Calculated properties

Task: estimate the r2SCAN meta-GGA result for AgMg4Sr (Pmma, no. 51).
Answer: bulk modulus K 35 GPa

Task: estimate the r2SCAN meta-GGA result for Na5YO4 (Immm).
Answer: bulk modulus K 60 GPa

Task: estimate the DFT (PBEsol) result for AlFe3Si2 (P4/mmm, no. 123).
Answer: bulk modulus K 240 GPa

Q: What does r2SCAN meta-GGA give for Hf15CdSi16 (Cm)?
A: The bulk modulus K is 152 GPa.

Q: What does r2SCAN meta-GGA give for Ga4V2Sc (I4/mmm, no. 139)?
A: The bulk modulus K is 110 GPa.

Q: What does r²SCAN+rVV10 give for GaNi2Zr2Sb (I-42d, no. 122)?
A: The bulk modulus K is 140 GPa.

Q: What does r2SCAN meta-GGA give for Ir4CrV3 (P4/mmm, no. 123)?
A: The bulk modulus K is 276 GPa.

Q: What does r2SCAN meta-GGA give for ZnHf4N2 (R-3m, no. 166)?
A: The bulk modulus K is 169 GPa.